Calculated properties

At the r2SCAN level, the (0001) surface of Co2Ni intermetallic (space group P-3m1, No. 164) (12.0 Å film) (remark: doubtful: it includes the strain energy of another functional's geometry) shows a surface energy σ of 2.47 J m-2.

According to LDA, the tetragonal ZrOS(100) surface (19.9 Å film) (remark: doubtful: it includes the strain energy of another functional's geometry) has a surface energy σ of 1.28 J m-2.

At the PBE level, the (10-10) surface of hcp Sr (space group P63/mmc) (3.6 Å film) (remark: doubtful: it includes the strain energy of another functional's geometry) shows a surface energy σ of 0.39 J m-2.

At the PBE level, the (11-20) surface of ruthenium nickel germanide RuNiGe4 (space group R-3m, No. 166) (8.1 Å film) (remark: doubtful: it includes the strain energy of another functional's geometry) shows a surface energy σ of 0.87 J m-2.

At the PBE+D3(BJ) level, the A-type Lu2O3(0001) surface (5.7 Å film) (remark: doubtful: it includes the strain energy of another functional's geometry) shows a surface energy σ of 1.01 J m-2.

At the PET-MAD-S 1.6 (machine-learned potential) level, the GeSc2SeTe3(010) surface (space group Imm2, No. 44) (8.7 Å film) shows a surface energy σ of 0.29 J m-2.

At the PBEsol level, the (11-20) surface of Mg2PCl (space group P-6m2) (9.0 Å film) shows a surface energy σ of 0.20 J m-2.

At the SevenNet-l3i5+D3(BJ) (machine-learned potential) level, the hexagonal Li3P(11-20) surface (space group P63/mmc, No. 194) (6.3 Å film) shows a surface energy σ of 1.19 J m-2.

At the PBEsol level, the (11-20) surface of YGa2 (space group P6/mmm) (8.5 Å film) (remark: doubtful: it includes the strain energy of another functional's geometry) shows a surface energy σ of 1.43 J m-2.

According to PBEsol, the MgZn4SSe4(11-20) surface (space group R3m, No. 160) (6.0 Å film) has a surface energy σ of 0.45 J m-2.

At the PBEsol level, the (11-20) surface of strontium nitride Sr2N (space group R-3m, No. 166) (9.5 Å film) shows a surface energy σ of 0.65 J m-2.

According to PBEsol, the (001) surface of BiPO4 (space group Cmcm) (10.8 Å film) has a surface energy σ of 0.38 J m-2.